Computed values

Calculations on the loss of one I atom from adsorbed CH3I to the Mo(110) surface, leaving CH3* and I* with RPBE//rev-vdW-DF2 yield a barrier height from the adsorbed reactant to the transition state of 0.33 eV and a TS energy vs. gas-phase reactant of -0.25 eV.